{"compound": "Si3Ge2Sn(11-20) surface", "space_group": "P3m1, trigonal", "system": "6.1 Å film with H-terminated surfaces", "method": "MACE-MPA-0 (machine-learned potential)", "γ (relative to bulk and molecular H2) [J m-2]": 0.143}
{"compound": "zinc-blende Si0.5Ge0.5(110) surface", "system": "7.9 Å film with H-terminated surfaces", "method": "PBE", "γ (relative to bulk and molecular H2) [J m-2]": 0.233}
{"compound": "ordered Sn0.5Ge0.5(10-10) surface", "space_group": "P63mc, hexagonal", "system": "7.5 Å film with H-terminated surfaces", "method": "LDA", "remark": "doubtful: it includes the strain energy of another functional's geometry", "γ (relative to bulk and molecular H2) [J m-2]": 0.333}
{"compound": "Si", "space_group": "Ia-3", "system": "(110) surface, 14.1 Å film, hydrogen-capped", "method": "PET-OMat-S (machine-learned potential)", "γ (relative to bulk and molecular H2) [J m-2]": 0.038}
{"compound": "ordered Si0.5Sn0.5(100) surface", "space_group": "Pmm2, orthorhombic", "system": "6.4 Å film with H-terminated surfaces", "method": "PBE", "γ (relative to bulk and molecular H2) [J m-2]": 0.227}
{"compound": "SnSi2Ge3(010) surface", "space_group": "Imm2, orthorhombic", "system": "12.1 Å film with H-terminated surfaces", "method": "PBE", "γ (relative to bulk and molecular H2) [J m-2]": 0.216}
{"compound": "SnSi3", "space_group": "P2/m", "system": "(100) surface, 5.7 Å film, hydrogen-capped", "method": "LDA", "remark": "doubtful: it includes the strain energy of another functional's geometry", "γ (relative to bulk and molecular H2) [J m-2]": 0.120}
{"compound": "hexagonal-diamond germanium(0001) surface", "system": "16.8 Å film with H-terminated surfaces", "method": "PBE", "γ (relative to bulk and molecular H2) [J m-2]": 0.286}
{"compound": "ordered Sn0.25Si0.25Ge0.5(11-20) surface", "space_group": "P3m1, trigonal", "system": "4.1 Å film with H-terminated surfaces", "method": "PBEsol", "γ (relative to bulk and molecular H2) [J m-2]": 0.284}
{"compound": "4H-SiC", "space_group": "P63mc", "system": "(10-10) surface, 8.0 Å film, hydrogen-capped", "method": "PBE", "γ (relative to bulk and molecular H2) [J m-2]": -0.078}
{"compound": "wurtzite tin carbide(10-10) surface", "system": "6.1 Å film with H-terminated surfaces", "method": "MACE-MPA-0 (machine-learned potential)", "γ (relative to bulk and molecular H2) [J m-2]": -0.542}
{"compound": "Ge3Si", "space_group": "P3m1", "system": "(11-20) surface, 5.9 Å film, hydrogen-capped", "method": "PET-OMat-S (machine-learned potential)", "γ (relative to bulk and molecular H2) [J m-2]": 0.200}